Calculated properties

At the r²SCAN level, iron-site arsenic (AsFe) in rhombohedral bismuth iron oxide in R3c, #161 (1 in 8) shows a calculated largest E_g near the Fermi energy of 0.672 eV and a calculated energy gap between occupied and unoccupied states of 0.672 eV.
According to HSE, a neutral native hydrogen interstitial (H_i) in HAlSO5 in C2/c, #15 (32-atom cell) (remark: doubtful: the cell's symmetry or starting geometry may have kept it from a lower structure) has a calculated largest E_g near the Fermi energy of 7.242 eV and a calculated energy gap between occupied and unoccupied states of 0.000 eV.
According to GGA-PBEsol, K2AuP in Cmcm, #63 has a calculated largest E_g near the Fermi energy of 0.820 eV and a calculated energy gap between occupied and unoccupied states of 0.820 eV.
According to PBE0, magnesium-site antimony (SbMg) in Ba2MgH6 in Fm-3m, #225 (1 in 8) has a calculated largest E_g near the Fermi energy of 1.555 eV, a calculated energy gap between occupied and unoccupied states of 1.466 eV, a M_tot per cell of 1 μB and a max. atomic spin moment m_s of 0.207 μB.